First-principles data

Calculations on gaseous Nb(NtBu)(OH)3 (name: (tert-butylimido)trihydroxoniobium) with binary-encounter-Bethe (BEB) theory on G0W0 levels//ωB97X-D3(BJ) (remark: not checked against measurements) yield an electron collisional ionisation rate coefficient in a Maxwellian plasma with kT_e = 2 eV of 5.1e-16 m³/s, an electron collisional ionisation rate coefficient in a Maxwellian plasma with kT_e = 3 eV of 4.4e-15 m³/s, an electron collisional ionisation rate coefficient in a Maxwellian plasma with kT_e = 5 eV of 3e-14 m³/s and an electron collisional ionisation rate coefficient in a Maxwellian plasma with kT_e = 10 eV of 1.6e-13 m³/s.